Simulation summary

Zn31SnTe32 [P-43m]
functional: the study of doping limits (r2SCAN+rVV10, against HSE06's band edges)
p-type Fermi-level pinning energy above the valence-band maximum: -0.65 eV
E_CBM − E_pin for n-type doping: 1.40 eV

NbRuBi [F-43m]
functional: the study of doping limits (r2SCAN, against HSE06's band edges)
p-type Fermi-level pinning energy above the valence-band maximum: 0.02 eV
E_CBM − E_pin for n-type doping: -0.03 eV

In2SbAs [P212121]
functional: the study of doping limits (r2SCAN+rVV10, against HSE06's band edges)
p-type Fermi-level pinning energy above the valence-band maximum: -0.40 eV
E_CBM − E_pin for n-type doping: -0.56 eV

Pb4MgSe5 [C2/m]
functional: the study of doping limits (r2SCAN+rVV10, against HSE06's band edges)
p-type Fermi-level pinning energy above the valence-band maximum: -0.57 eV
E_CBM − E_pin for n-type doping: 0.03 eV

wurtzite-derived Mg2SbN3 [Cmc21]
functional: the study of doping limits (r2SCAN+rVV10, against HSE06's band edges)
p-type Fermi-level pinning energy above the valence-band maximum: 0.83 eV
E_CBM − E_pin for n-type doping: -0.61 eV
lesser of the p-type doping limit above EV and the n-type doping limit below EC: -0.61 eV

Ta12MoO33 [C2]
functional: the study of doping limits (r2SCAN, against HSE06's band edges)
p-type Fermi-level pinning energy above the valence-band maximum: 1.53 eV

MgAl4As4S [R3m]
functional: the study of doping limits (r2SCAN, against HSE06's band edges)
p-type Fermi-level pinning energy above the valence-band maximum: 0.00 eV
E_CBM − E_pin for n-type doping: 0.06 eV
max(n-type doping limit below CBM, p-type doping limit above VBM): 0.06 eV

NaLiMg2Zn2Al2Te8 [P-4]
functional: the study of doping limits (r2SCAN, against HSE06's band edges)
p-type Fermi-level pinning energy above the valence-band maximum: 1.10 eV
E_CBM − E_pin for n-type doping: 0.82 eV
lesser of the p-type doping limit above EV and the n-type doping limit below EC: 0.82 eV

Na2Ti2O5 (sodium dititanate) [Ima2]
functional: the study of doping limits (r2SCAN, against HSE06's band edges)
p-type Fermi-level pinning energy above the valence-band maximum: 1.01 eV
E_CBM − E_pin for n-type doping: 0.31 eV

Cu2SiO3 [P-42m]
functional: the study of doping limits (r2SCAN, against HSE06's band edges)
p-type Fermi-level pinning energy above the valence-band maximum: -1.29 eV

OsTeSe [P213]
functional: the study of doping limits (r2SCAN+rVV10, against HSE06's band edges)
p-type Fermi-level pinning energy above the valence-band maximum: -0.08 eV
E_CBM − E_pin for n-type doping: -1.17 eV

NbBO4 [I41/amd]
functional: the study of doping limits (r2SCAN, against HSE06's band edges)
p-type Fermi-level pinning energy above the valence-band maximum: 1.00 eV
E_CBM − E_pin for n-type doping: -0.74 eV

La3Si6N11 [P4bm]
functional: the study of doping limits (r2SCAN, against HSE06's band edges)
p-type Fermi-level pinning energy above the valence-band maximum: 1.01 eV
E_CBM − E_pin for n-type doping: 0.64 eV

LaSb3S6 [P21/c]
functional: the study of doping limits (r2SCAN, against HSE06's band edges)
p-type Fermi-level pinning energy above the valence-band maximum: 0.62 eV
E_CBM − E_pin for n-type doping: 0.90 eV
lesser of the p-type doping limit above EV and the n-type doping limit below EC: 0.62 eV

Y3Au3Sb4 [I-43d]
functional: the study of doping limits (r2SCAN, against HSE06's band edges)
p-type Fermi-level pinning energy above the valence-band maximum: -0.26 eV
E_CBM − E_pin for n-type doping: -0.16 eV

Li2HgZn2SnS6 [P-4]
functional: the study of doping limits (r2SCAN, against HSE06's band edges)
p-type Fermi-level pinning energy above the valence-band maximum: 1.41 eV
E_CBM − E_pin for n-type doping: 0.91 eV
lesser of the p-type doping limit above EV and the n-type doping limit below EC: 0.91 eV